DFT results

PET-MAD-S 1.6 (machine-learned potential) gives SnO2 (space group C2/m) a mean lattice thermal conductivity at 300 K of 27.75 W/(m K) and a mean lattice thermal conductivity at 300 K with a single isotope of each element of 28.93 W/(m K). When SnO2 (P42/mnm) is measured, the thermal conductivity is 30.4 W/(m K) (328 K).

PET-OMat-S (machine-learned potential) predicts that NaInSe2 (space group R3m) has a mean lattice thermal conductivity at 300 K of 1.295 W/(m K), a lattice thermal conductivity across the c axis at 300 K of 1.585 W/(m K), a lattice thermal conductivity along the c axis at 300 K of 0.715 W/(m K) and a mean lattice thermal conductivity at 300 K with a single isotope of each element of 1.298 W/(m K).

PET-OMAD-S+D3(BJ) (machine-learned potential) predicts that Ga4NPAs2 (space group I-4) has a mean lattice thermal conductivity at 300 K of 25.51 W/(m K), a lattice thermal conductivity across the c axis at 300 K of 26.67 W/(m K), a lattice thermal conductivity along the c axis at 300 K of 23.19 W/(m K) and a mean lattice thermal conductivity at 300 K with a single isotope of each element of 26.09 W/(m K).

PET-OMAD-S (machine-learned potential) gives Sc5Al2N7 (space group R-3m) (+0.5% biaxial strain in the (0001) plane) a mean lattice thermal conductivity at 300 K of 15.74 W/(m K), a lattice thermal conductivity across the c axis at 300 K of 16.12 W/(m K), a lattice thermal conductivity along the c axis at 300 K of 14.97 W/(m K) and a mean lattice thermal conductivity at 300 K with a single isotope of each element of 15.74 W/(m K).